First-principles data

Zr3N (No. 167), neutral missing Zr atom, 32 atoms/cell by DFT (r2SCAN) -> density of electronic states g(E) within roughly 0.4 eV on either side of the Fermi level 0.777 states/eV per atom
YPtCuGa2 (No. 129), Pd atom occupying a Pt lattice site, 1 in every 6 substituted by DFT (r2SCAN) -> lattice constant a 4.152 Å, c-axis length 10.28 Å, avg. dopant–NN distance (5 neighbors) 2.552 Å, change in average atomic volume -0.271 %